compound & symmetry & system & functional & remark & conduction-band effective mass [m0] \\
\hline
tetragonal BiOBr & P4/nmm, tetragonal & - & DFT-LDA & - & 0.35 \\
Al6Sb5As & Cm, monoclinic & - & DFT (PBEsol) & doubtful & 0.11 \\
In4NaI5 & R-3m, rhombohedral & - & LAK & - & 0.44 \\
Al3ScN4 & R3m, rhombohedral & (11-20) in-plane biaxial strain of -0.75% & DFT (PBEsol) & doubtful & 0.99 \\